OH-terminated bixbyite Y2O3(111) with a bridging OH density of 3.1 nm⁻², C atom (in C2H6Al; bonded to 3 H and Al; C-Al 1.97 Å) of the adsorbed product of the step O-H* + AlMe3 → O-AlMe2* + CH4, coverage 0.52 per nm²; r2SCAN ΔSCF on r2SCAN+rVV10 geometries (remark: not checked against measurements; the product may have lower forms); ΔEB(C 1s) relative to gaseous Me3Al (reference C bound to 3 H and Al): -2.48 eV; ΔBE_initial(C 1s) vs. C bonded to 3 H and Al in AlMe3(g): -1.52 eV; ΔEFS(C 1s) vs. C(3 H, Al) in AlMe3(g): -0.96 eV